Crystal  System  Functional  Remark  Result
SiHCl₃* dissociation to SiCl₃* + H* on the (100) face of Ni-terminated δ-Ni₂Si, axes chosen so that b < a < c, carrying 13.4 Si per nm²  surface cell area 1.05 nm²  RPBE//rev-vdW-DF2  the surface itself rearranges; the reactant is unbound in this method, so this means little  activation barrier from the adsorbed reactant 0.57 eV
Zn on Ga's site with added H near the interface of Al2O3 on GaN(0001)  3.4 Å into the GaN from its (0001) gallium-face interface with Al₂O₃ (interface 1)  HSE06  one site in one model; not checked against measurements  binding energy (positive if bound) relative to a free H atom (charge 0 before and after) 3.90 eV; binding energy (positive if bound) relative to a free H atom (Fermi level at the VBM of GaN) 3.90 eV; binding energy (positive if bound) relative to a free H atom (Fermi level at mid-gap of GaN) 2.64 eV; binding energy (positive if bound) relative to a free H atom (Fermi level at the CBM of GaN) 1.03 eV